InNb (I4/mmm) / r²SCAN / unit-cell edge length a 9.967 angstrom / c-axis length 3.431 angstrom
AlC₂InV₄ (P6̄m2) / PET-OMAD-S (machine-learned potential) / mean atomic volume 12 Å3/atom
Pd5Cu5B2 (F-43m), neutral Cu vacancy (14-fold site), 24-atom cell, from the pure elements / BEEF-vdW (remark: doubtful: it includes the strain energy of another functional's geometry) / formation energy 0.9 eV
Ba₉Ga₄ (I4/m) / optB88-vdW (remark: doubtful: it includes the strain energy of another functional's geometry) / E_form -0.3 eV/atom
Al₆FeY₂ (Fm3̄m) / MACE-MPA-0 (machine-learned potential) / E_form -0.5 eV/atom
AgGa₂Sc₈ (C2/m), neutral scandium vacancy defect (13-fold site), 33-atom cell, chemical potentials of the pure elements / r²SCAN (remark: doubtful: a label or description may not fit the structure that was computed) / formation energy 0.9 eV
Ga₃Ni₂Ru(110) slab (P4/mmm), film 8.5 angstroms in thickness / MACE-MPA-0 (machine-learned potential) / E_surf 1.2 J/m²
CoFe₄Ni₃Pt₄ (Imm2) / r²SCAN / E_form -0.2 eV/atom
AuPt₄Sn(001) slab (P2₁/m), film 20.8 angstroms in thickness / GGA-PBEsol / calculated band gap E_g 0.0 eV
Pt₃Sn(0001) slab (P6₃/mmc), film 4.6 angstroms in thickness / GGA-PBEsol / electronic DOS in a window of about ±0.2 eV centered on the Fermi energy 1.023 states/eV per atom
Ge₂PbSe₈Sr₃ (C2) / r²SCAN / E_form -1.3 eV/atom
Ge₅Si₇ (Pm), arsenic dopant on a germanium site (site 1 of 5), 1 of 10 replaced / DFT-LDA / substitution energy E_sub 0.5 eV
AgF₄Mg(001) slab (P2₁/c), film 10.8 angstroms in thickness / r²SCAN+SOC / E_vac − E_F 7.1 eV
Cu₇Pt₃(010) slab (C2/m), film 3.7 angstroms in thickness / GGA-PBEsol / E_surf 2.0 J/m²
Co2AlGe2, (0001) film, about 9 Å thick (on the ordered crystal's own axes) / HSE / calculated band gap E_g 0.0 eV
BiKSe₂(112̄0) slab (R3m), film 6.3 angstroms in thickness / GGA-PBEsol / EA 3.3 eV
Al₃InO₈Zn₂ (R3̄m), neutral aluminum-on-zinc antisite defect, periodic cell with 28 atoms / r²SCAN / average outward movement of the atoms coordinating the defect site -0.169 angstrom / maximum change in position of a host atom 0.233 angstrom
Cl₆Fr₂Ni(110) slab (Fm3̄m), film 10.9 angstroms in thickness / HSE / E_surf 0.1 J/m²
AsCuPd₆(100) slab (I4/mmm), film 10.1 angstroms in thickness / r²SCAN+rVV10 / E_surf 1.7 J/m²
GaN₇Sc₆ (I4/mmm) / GGA-PBEsol / C33 402.8 GPa / C44 162.5 GPa / Hill-averaged Poisson ratio 0.203
Al₅NbNi₄ (P4/mmm) / r²SCAN / electronic DOS in a window of about ±0.2 eV centered on the Fermi energy 0.378 states/eV per atom
AsIn₃P₂(100) slab (C2), film 12.6 angstroms in thickness / PBEsol+D3 (remark: doubtful: it includes the strain energy of another functional's geometry) / E_surf 0.8 J/m²
PdTe5 (P2/m) / r²SCAN+SOC / electronic DOS in a window of about ±0.2 eV centered on the Fermi energy 0.386 states/eV per atom
H₅NiSr₂ (I4mm) / MACE-MPA-0 (machine-learned potential) / C44 28.55 GPa / Hill-averaged Poisson ratio 0.236 / longitudinal wave velocity of the polycrystalline aggregate 4.716 km s⁻¹ / polycrystalline transverse sound velocity 2.772 km s⁻¹ / Debye temperature Θ_D from the average sound velocity 386.4 K